Computed values

C_i in monoclinic BiSbTe3 [P2/m, no. 10] (an ordered alloy) was studied in DD-RSH-CAM, where its shortest C–Te bond length, q = -2 equals 2.11 Å.